| crystal | system | theory | remark | quadrupole coupling C_Q of ⁷¹Ga [MHz] |
|---|---|---|---|---|
| amorphous InGaZnO4 | Ga atom (bonded to 4 O; 3.50 Å from the defect) at an O vacancy (charge +2; the missing O was bonded to 1 In, 1 Ga and 2 Zn; nearest metals Ga at 2.0 Å, Zn at 2.1 Å, Zn at 2.2 Å, In at 2.4 Å and Ga at 3.5 Å) | HSE06 on r2SCAN geometries | such values missed their lab check; a learned potential made the glass; the sign means little, as η is near 1 | 13.2 |